[rev-vdW-DF2] clean Al(111), ordered monolayer of the sulfonic acid C8H18O3S (R-SO3H → RSO3* + ½ H2, R = octyl), grafting density 3.63 molecules/nm², 1 per simulation cell (remark: this kind of calculation missed its lab check): SAM thickness (uncoated surface's top atom to molecules' top atom, H atoms excluded) = 10.4 Å
[harmonic transition-state theory on RPBE//rev-vdW-DF2] the reaction NH3* → NH2* + H* on Ru(10-15) precovered with 1.2 chd per nm², 1.69 nm² cell, chd: 1,3-cyclohexadiene: log10 kf(200 °C) in s⁻¹ = 1.1, log10 kf(300 °C) in s⁻¹ = 3.0, log10 kf(400 °C) in s⁻¹ = 4.4, lg(k_rev/s⁻¹) at 300 °C, site-normalised, unit coverages = -1.7
[r²SCAN] orthorhombic TiSi2 (Fddd, No. 70), free-standing 1.24 nm thick (010) film, a < b < c setting, 18 layers of atoms, top and bottom cleaved 0.72 Å beyond the next Ti layer to expose Si, top covered with an ordered array of 4.9 N adatoms per nm² (remark: partly reconstructed from the ideal cut): z(N) − z(highest film atom) = 0.64 Å, d_min(N_ads–Si) = 1.64 Å, d_min(N_ads–Ti) = 1.82 Å
[LDA] polar Pca2₁ phase of Hf0.5Zr0.5O2 with 6.25 cat.% Al and H on 3.12% of anion sites, mechanically free, single Hf15Zr15Al2O62H2 SQS, monodomain, long axis as 1, polarization as 3, sign of P taken from the fluorite reference (remark: not checked against measurements): C44 = 85 GPa, C55 = 79 GPa, C66 = 118 GPa
[r2SCAN+rVV10] Ca-Hf co-doped h-BN-like GaN (8.33% Ca, 8.33% Hf of cation sites), constrained to be planar, film constrained in plane to the (0001) net of the wurtzite phase, equibiaxial strain +2%, alloy modeled by one Ga40Ca4Hf4N48 SQS (remark: not checked against measurements): total energy difference with respect to the wurtzite-phase film = 345.9 meV per formula unit
[r2SCAN+rVV10] (2×1)-reconstructed Si0.5Ge0.5(100) surface with each dimer atom terminated by one hydrogen atom, etch step (*Ge)(*Si)(*SiH)GeH + H(g) → (*Ge)(*SiH)GeH2 + *Si• (H• breaking the Ge-Si back bond, from the Ge side), at a site with one Ge that starts bonded to H at 1.54, Si at 2.40, Si at 2.46 and Ge at 2.44 Å, whose 2.40 Å bond breaks, 1.22 nm² cell (remark: one random arrangement of the alloy): zero-point energy correction to the reaction energy relative to the separated reactants = 0.18 eV
[HSE06 ΔSCF on r2SCAN+rVV10 geometries] hydroxylated β-Ga2O3(010) surface with 5.8 terminal and 5.8 bridging OH groups per nm², surface Ga atom (bonded to 4 O, and to O of the adsorbate; 1.9 Å below the adsorbate-free surface's top heavy atom) beside reacted atomic O (turned into HO2 (with OH from the slab, on Ga)), θ = 0.73 nm⁻² (remark: its lab check passed, but had no case like this; other products may be lower): XPS chemical shift of Ga 2p3/2 from the substrate component = 0.11 eV
[PBEsol ΔSCF on r2SCAN+rVV10 geometries] (111)-oriented TiN with one NH on every N site of the next growth layer, surface N atom (bonded to 2 H and 3 Ti; donating an H bond to Cl, donating an H bond to N; 0.2 Å above the adsorbate-free surface's top heavy atom) beside intact adsorbed AlMe2Cl, θ = 1.08 nm⁻² (remark: its lab check passed, but had no case like this; an idealized termination; a bond of the surface opens): BE(N 1s) relative to the Fermi edge with single-line experimental calibration = 398.02 eV, XPS chemical shift of N 1s from the substrate component = 0.58 eV
[HSE06] wurtzite AlN, Ni on the Al site (NiAl), charge 0, spin 3/2, about C3v symmetry, nucleus: N with 3 Al at 1.88 Å and 1 Ni at 1.95 Å, 1.95 Å from the atom with the most spin, mean of 4 alike: isotropic ¹⁴N hfcc = 8.25 MHz, nitrogen-14 anisotropic hyperfine parameter (A∥ − a)/2 = 2.58 MHz, ¹⁴N quadrupole coupling constant e²qQ/h = 1.19 MHz, EFG asymmetry parameter η = 0.02, N↑ − N↓ in the atom's Voronoi cell = 0.212 electrons, s-orbital spin population in the atom's PAW sphere = 0.011 electrons
[optB88-vdW//rev-vdW-DF2] the reaction CH3NCH2* → CH3N* + CH2* on Co/Si-terminated CoSi2(110) (remark: the same calculation in rev-vdW-DF2 missed its lab check): activation barrier relative to the adsorbed reactant = 0.94 eV, transition-state energy relative to the gas-phase reactant = -1.04 eV
[RPBE ΔSCF on r2SCAN+rVV10 geometries] clean Ti(0001), C atom (in C6H5CoO; bonded to O and Co, and to 3 Ti of the surface) of the adsorbed product of the step CoCp(CO)2 → Co(C5H5)(CO)* + CO*, θ = 0.84 nm⁻² (remark: not checked against measurements; the product may have lower forms): C 1s binding energy plus the adsorbate-free surface's work function, minus the 1s binding energy of C bonded to O and Co in gas-phase CoCp(CO)2 = -4.20 eV
[a mean-field microkinetic model on optB88-vdW//rev-vdW-DF2 (worse than guessing on published processes)] NiAl thermal ALD recipe (dose 1: Ni(CO)4, dose 2: Al(CH3CH(CH2)CH3)3, starting surface: Al-terminated NiAl(100)), doses: 10 Pa for 2 s then 100 Pa for 10 s, with 5 s purges (remark: this model missed its lab check; growth from the precursor alone may be false; the model has no sink for the precursor's carbon, so any that stays limits growth; saturation is unsure, as dense layers rebuild the surface; unlimited, CVD-like growth from an endless supply of gas, off the film's composition, with solid C favoured; the co-reactant alone keeps depositing its own metal; the precursor alone deposits more if its residues can form a compound; not yet steady): net number of Al atoms deposited per unit area per cycle at 200 °C = 380 atoms/nm², net number of Ni atoms deposited per unit area per cycle at 200 °C = 4.9 atoms/nm²
[rev-vdW-DF2//r2SCAN+rVV10] θ-TaN(0001) terminated by a full layer of NH at the sites of the next N layer, reaction N-TaCl4* + H → N-TaCl3* + HCl (ligand's removal by a hydrogen atom; following N-H* + TaCl5 → N-TaCl4* + HCl; the grafted Ta is bonded to one N of the surface), cell cross-section 0.89 nm² parallel to the surface (remark: not checked against measurements; a structure isn't fully relaxed; its electronic state is in doubt): Ea,overall incl. desorption (largest energy increase from any state to a later one) = 0.53 eV
[ωB97X-D3(BJ)] the gas-phase insertion SiH(N(CH3)2)3 + SiF2 → CH3N(CH3)Si(N(CH3)2)(SiHF2)N(CH3)CH3: S(products) − S(reactants) at 298 K and 1 bar = -160.8 J/(mol K), ZPE contribution to the enthalpy of reaction = 6.7 kJ mol⁻¹
[r2SCAN+rVV10] NH2/H-terminated Si(100)-(2×1) (one of each per dimer, all NH2 on the same side of the dimer row), band of the C-C stretch of CH3 bonded to C (mixed with the rock of CH3 bonded to C; the higher in wavenumber of 2 such; one mode per cell) at the reacting site after the step N-H* + Hf(NEtMe)4 → N-Hf(NEtMe)3* + HNEtMe, cell covering 1.2 square nanometres (remark: the product may have lower forms): wave number (harmonic) = 1063 cm^-1
[ωB97X-D3(BJ)] the gas-phase abstraction Ru(CH2CHCHCH2)(PhEt) + F → Ru(cyclo[C(CHCH3)CHCHCHCHCH])(CH2CHCHCH2) + HF, PhEt: ethylbenzene: S(products) − S(reactants) at 298 K and 1 bar = 21.2 J/(mol K), ZPE contribution to the enthalpy of reaction = -12.6 kJ mol⁻¹
[TASK] oxygen interstitial close to the amorphous SiO2/amorphous InGaZnO4 interface, 1.8 Å into the amorphous InGaZnO4 from interface 1, bonded to 1 In + 1 Si + 1 Zn at charge +2, bonded to 1 In + 1 Si + 1 Zn at charge -2 (remark: one site in one model; the defect moves or rebonds away from this site; not converged with the cell's size; its depth differs with its charge; the same calculation in HSE06 missed its lab check): effective correlation energy U (negative for negative-U behavior), charge state +1 = 0.20 eV
[HSE06] B1 MgO, H-Al pair (H(i)–Al(Mg)), charge +1, spin 1/2, about Cs symmetry, nucleus: Al with 6 O at 1.89 to 1.99 Å, part of the defect, 3.5 Å from the atom with the most spin (remark: this charge is never the stable one): ²⁷Al quadrupolar coupling constant = -4.09 MHz, EFG asymmetry parameter η = 0.01, N↑ − N↓ in the atom's Voronoi cell = 0.004 electrons, s-orbital spin population in the atom's PAW sphere = 0.001 electrons, p-projected spin magnetization within the atom's PAW sphere = 0.001 electrons, Nd↑ − Nd↓ in the atom's PAW sphere = 0.001 electrons
[ωB97X-D3(BJ)] gas-phase formation of SiBr3OCH2CH3 and HBr from SiBr4 and CH3CH2OH by protonolysis: S(products) − S(reactants) at 298 K and 1 bar = -6.0 J/(mol K), ZPE contribution to the enthalpy of reaction = -9.6 kJ mol⁻¹
[rev-vdW-DF2 on r2SCAN+rVV10 geometries] Na2Si2O5 in the amorphous state, one He atom, lowest-energy site in one cell, centered 2.87 Å from the nearest atom of the pristine glass, shortest contact He–Na 2.87 Å (remark: not checked against measurements; a learned potential made the glass): solution energy E_sol (gas-phase reference, negative = bound) = -0.03 eV
[r2SCAN-D4//ωB97X-D3(BJ)] SiF2(CH3)2···Al(CH3)2F product complex formed by gas-phase ligand exchange between SiF3CH3 and Al(CH3)3, calculated as a singlet (remark: not checked against measurements): enthalpy change from the free reactants at 298 K = -111.3 kJ mol⁻¹
[HSE06] orthorhombic HfO2 (Pca21, No. 29), vacancy-Ti pair (VO–TiHf), charge -1, spin 1/2, on the O site with 4 Hf at a mean 2.18 Å, about C1 symmetry, nucleus: O with 1 Ti at 1.99 Å and 2 Hf at 2.06 to 2.10 Å, 1.99 Å from the atom with the most spin (remark: the electron may be partly the host's own): smallest-magnitude principal value of the ¹⁷O hyperfine tensor = 2.81 MHz, ¹⁷O HFC principal value Aii (second largest in magnitude) = 5.29 MHz, largest-magnitude principal value of the ¹⁷O hyperfine tensor = 5.58 MHz, A_iso^core(¹⁷O) = -1.69 MHz
[PW6B95-D3(BJ)//ωB97X-D3(BJ)] gas-phase oxidative addition of SiH2Cl2 to IrH(CO)3 to form IrH(SiH2Cl)Cl(CO)3 (remark: the same calculation in ωB97M-V missed its lab check on activation energies): singlet TS enthalpy relative to isolated reactants (T = 298 K) = 56.5 kJ mol⁻¹
[r²SCAN] 3C-SiC:Pb (F-43m, 1.56% of C sites, [Pb] = 7.6×10²⁰ cm⁻³), non-SOC calculation, ordered array of neutral impurities, host at its undoped r2SCAN lattice constants (remark: not checked against measurements): calculated ε̄ − EV of the second-lowest in-gap impurity band = 1.15 eV, calculated bottom of impurity band 2 in the band gap, counted from lowest, above the valence-band edge = 0.98 eV, calculated E_top(second-lowest impurity band, in gap) − E_VBM = 1.33 eV, fraction of states filled in the second-lowest impurity band in the band gap = 100 %, share on Pb of the second-lowest impurity band in the gap = 31 %, Pb-neighbor share of the second-lowest in-gap impurity band = 20 %